Crystal; Theory; Remark; Static dielectric constant
amorphous 61SnO2·39ZnO; r²SCAN; a learned potential made the glass; 14.8
amorphous SiO1.797N0.135; r²SCAN; a learned potential made the glass; 4.02
amorphous 74.2ZrO2-21.4Al2O3-4.4Ta2O5 (mol%); r²SCAN; a learned potential made the glass; 16.8
amorphous 78ZnO·22MgO; r²SCAN; a learned potential made the glass; 11.2
amorphous 86Ta2O5·14Nb2O5; r²SCAN; a learned potential made the glass; 22.3
amorphous Ge26Sb6Te56Se12; r²SCAN; a learned potential made the glass; 25.2
amorphous 68SiO2-32ZnO (mol%); r²SCAN; a learned potential made the glass; 5.62
amorphous Ti60Zr33Te7 oxide; r²SCAN; a learned potential made the glass; 24.7
amorphous Si0.67Sr0.24B0.09O1.247N0.312; r²SCAN; a learned potential made the glass; 6.94
amorphous 73ZnO-27SiO2 (mol%); r²SCAN; a learned potential made the glass; 9.11
amorphous Si79Ca21 oxide; r²SCAN; a learned potential made the glass; 5.72
amorphous Al36Hf36Ti28 oxide; r²SCAN; a learned potential made the glass; 18.1
amorphous 52.4In2O3·38.7SnO2·8.9Ga2O3; r²SCAN; a learned potential made the glass; 15.4
amorphous Si32Sb30Te38; r²SCAN; a learned potential made the glass; 23.3
amorphous Hf43Si30Al27 oxide; r²SCAN; a learned potential made the glass; 9.84
amorphous 25.6Al2O3-40ZnO-18.4P2O5-16B2O3 (mol%); r²SCAN; a learned potential made the glass; 6.61